DFT results

[r2SCAN] ScB2C2 (Pbam): magnetic moment = 0.00 μB/atom
[r2SCAN+rVV10] ZnMn2SiS5 (Cmm2): volume = 21.1 Å³/atom
[HSE06] PdHfF6 (R-3): calculated least direct gap = 4.46 eV
[HSE06+D3] KCu4AsTe (R3m): volume = 18.2 Å³/atom
[r2SCAN+rVV10] GeTeS (C2/c): formation energy = -0.06 eV/atom
[r2SCAN] TaFeAl2 (Cm): magnetic moment = 0.00 μB/atom
[r2SCAN+U] TiGeMoO6 (Pmn21): density = 5.55 g/cm³, energy above competing phases = 31 meV/atom
[r2SCAN] Ga2HfO5 (Cmc21): density = 6.92 g/cm³, energy above competing phases = 103 meV/atom, cohesive energy = 5.91 eV/atom
[r2SCAN] MnInAl2 (P4/nmm): largest atomic moment = 3.03 μB, magnetisation = 0.04 T, size of the spin polarisation at Fermi level = 2 %, lead of parallel spins over the best other order = -37 meV per magnetic atom
[r2SCAN] Mg3ScN3 (P63/mcm): calculated least direct gap = 1.67 eV
[r2SCAN] LaMoN3 (R-3): bulk modulus = 139 GPa
[r2SCAN] CaFe4As12 (Im-3), spin-paired calculation: volume = 16.7 Å³/atom
[r2SCAN] CeTaN3 (Pnma), (100) surface: surface energy = 1.37 J/m2
[r2SCAN] BaHgO2 (I4/mcm): magnetic moment = 0.00 μB/atom
[r2SCAN+rVV10] alpha-GeTe, (01-12) slab: surface energy = 0.37 J/m2
[r2SCAN] Sr3HfO5 (P4/mmm): calculated band gap = 4.01 eV
[r2SCAN+U] Tl2NiGeO5 (C2/m): formation energy = -1.22 eV/atom
[r2SCAN+U] Sr2YGaO5 (P21/c): density = 5.08 g/cm³
[diffusion Monte Carlo on cohesion (with LDA's fixed nodes, against r2SCAN)] B6O (R-3m): correction by diffusion Monte Carlo to the cohesive energy = -0.14 eV per atom
[PET-MAD, harmonic, on a structure that the potential relaxed and DFT didn't] InMo3N5 (P3m1): lowest optical phonon at Γ (negative if imaginary) by a learned potential = 47 cm⁻¹, highest phonon at Γ without the LO shift by a learned potential = 1059 cm⁻¹, lowest phonon among the waves that double the cell (negative if imaginary) by a learned potential = 33 cm⁻¹, most imaginary phonon (negative, or 0 if there is none) by a learned potential = 0 cm⁻¹, top of the phonon spectrum by a learned potential = 1059 cm⁻¹, mean phonon frequency by a learned potential = 416 cm⁻¹
[r2SCAN] MoMn2C (C2221): density = 7.52 g/cm³, energy above competing phases = 70 meV/atom, cohesive energy = 4.95 eV/atom, states at Fermi level = 0.45 per eV per atom
[r2SCAN+rVV10] Y2Cr2S5 (P21/m): volume = 20.1 Å³/atom
[r2SCAN] wurtzite BeS (P63mc): shear modulus = 69 GPa, Young's modulus = 167 GPa
[r2SCAN] Mn4Fe5 (P4/nmm): density = 7.07 g/cm³, energy above competing phases = 16 meV/atom, cohesive energy = 4.01 eV/atom, states at Fermi level = 0.79 per eV per atom